DFT results

Compound	Symmetry	Case	Functional	Result	expt.
Hg₃CdMg₂O₆	C2/m	-	GW (G₀W₀@PBE)	calculated direct band gap 3.055 eV	-
Cd3Zn2Se3Te2	Cm	-	evGW0@r2SCAN	calculated direct band gap 1.578 eV	-
TlNbO4	P2/c	on the lattice of InNbO4	revTPSS	calculated direct band gap 2.664 eV	-
UCs₂Se₄	I4/mmm	-	r2SCANh	calculated direct band gap 0.942 eV	-
Ag₃PSe₄	Pmn2₁	-	HSE06	calculated direct band gap 1.538 eV	-
orthorhombic Bi₂S₃	-	under an applied pressure of 2 GPa	HSE06+D3(BJ)	calculated direct band gap 1.918 eV	Bi2S3 (Pnma): smallest direct gap = 1.7 eV (electrodeposited film)
C₅₂H₆₂Si₂	P1̄	under an applied pressure of 1.5 GPa	HSE06+D3(BJ)	calculated direct band gap 0.824 eV	-
Sn₃Pb₂CdTe₅Se	Cm	lattice fixed to that of MgPb₂Sn₃Te₅Se	HSE06	calculated direct band gap 1.010 eV	-
C₄H₁₂Si	Pnma	under an applied pressure of 4 GPa	HSE06+D3	calculated direct band gap 7.939 eV	-
SnZnNa₂Se₄	I4̄2m	-	DD-RSH-CAM	calculated direct band gap 2.903 eV	-
Li₃AsO₄	P4̄3n	(001) biaxial strain, ε = -3%	HSE06	calculated direct band gap 6.114 eV; median optical transition energy E_med 12.69 eV; energy relative to the unstrained structure 9.879 meV per atom; avg. in-plane stress (+ = tension) -5.098 GPa	-
ordered Bi₂Se₁.₅Te₁.₅	R3m	uniaxial strain ε = +0.8% along [112̄0]	HSE06+D3	calculated direct band gap 0.629 eV; energy relative to the unstrained structure 0.378 meV per atom; uniaxial stress (tension positive) 0.493 GPa	-
Mg5ZnS2Te4	Cm	-	LDA	calculated direct band gap 1.718 eV	-
Zn₃Hg₂MgS₆	Pmm2	under an applied pressure of 2 GPa	r2SCAN	calculated direct band gap 1.463 eV	-
MoBiN₃	Ama2	-	GW (G₀W₀@r2SCAN)	calculated direct band gap 1.756 eV; median optical transition energy E_med 4.322 eV	-
ordered RhSbSe₀.₂₅S₀.₇₅	R3	-	PBEsol	calculated direct band gap 1.075 eV	-
CBr₃F₃Ge	C2/m	under an applied pressure of 4 GPa	ωB97X	calculated direct band gap 9.554 eV	-
Rb2PbSn2Se4	C2/m	-	SOGGA11-X	calculated direct band gap 2.607 eV	-
Cu₂AgAsSO₃	Cm	-	HSE06	calculated direct band gap 1.409 eV	-
ordered NaSe₀.₅S₀.₅	P6₃mc	(101̄0) biaxial strain, ε = -0.8%	GW (G₀W₀@r2SCAN)	calculated direct band gap 2.753 eV	-
B6NP4As	P3m1	-	r2SCAN	calculated direct band gap 0.431 eV	-
monoclinic WNb₁₂O₃₃	-	(100) biaxial strain, ε = -1%	HSE06	calculated direct band gap 3.713 eV; energy relative to the unstrained structure 2.231 meV per atom; avg. in-plane stress (+ = tension) -2.569 GPa	-
BSb	P4₂/mnm	[110]–[001] shear strain: +1.2%	SOGGA11-X	calculated direct band gap 2.976 eV	-
C₁₄H₁₄N₄O₄	P1̄	(001) biaxial strain, ε = +1.5%	r2SCAN+D3(BJ)	calculated direct band gap 1.922 eV	-
MoInO4	P-3m1	-	DD-r2SCANH	calculated direct band gap 5.934 eV	-
C₆H₁₄N₄O₄S₂	P1̄	under an applied pressure of 0.5 GPa	HSE06+D3	calculated direct band gap 3.682 eV	-
ZnAg₂GeS₂Se₂	Fmm2	-	HSE06	calculated direct band gap 1.066 eV	-
SnInS₃	C2/m	lattice fixed to that of InGeS₃	evGW0@r2SCAN	calculated direct band gap 2.353 eV	-
Al2S3	Imm2	-	r2SCAN	calculated direct band gap 2.458 eV	Al2S3 (P61): band gap = 4.1 eV
Ag₂MgBaP₂O₈	P3̄	-	B1WC	calculated direct band gap 4.684 eV	-
Pb₃SiO₅	I4/mcm	-	HSE06	calculated direct band gap 2.865 eV	-
Ruddlesden-Popper TiSr₂O₄	-	-	LDA	calculated direct band gap 2.104 eV	-